Q: What does r2SCAN give for NbCu₃ (Cmcm, orthorhombic)?
A: The shear modulus is 72 GPa and the Young's modulus is 190 GPa.

Task: estimate the r2SCAN result for Sc₂Ta₂C₃N (I4/mmm, tetragonal).
Answer: width of the hyperbolic range of photon energy 0.00 eV, chroma C* 3, lightness L* 67, redness a* -1, yellowness b* -3 and least plasma energy over polarisations 4.94 eV

Task: estimate the r2SCAN result for HgZn₂Se₃ (Imm2, orthorhombic).
Answer: formation energy -0.6 eV per atom

Q: What does r2SCAN give for the (102) surface of MgGa2GeSb4 (I-4)?
A: The surface energy is 0.5 J/m².